{"compound": "Zn₂NBr(100)", "space_group": "Pna2₁", "system": "15.5-Å-thick slab", "method": "PBEsol", "surface energy [J/m2]": 0.7}